Computed values

## clean Rh(111), surface Rh atom (bonded to H and 9 Rh; level with the adsorbate-free surface's top heavy atom; one of 3 alike) beside the adsorbed product of the step H2O → OH* + H* (H2O dissociates at a bond to H), 1.01 nm⁻² coverage
r²SCAN+rVV10 results
remark: the product may have lower forms
Rh–H bond length: 1.85 Å
smallest bonded Rh–Rh distance: 2.63 Å
maximum bond distance r$_{max}$(Rh–Rh): 2.73 Å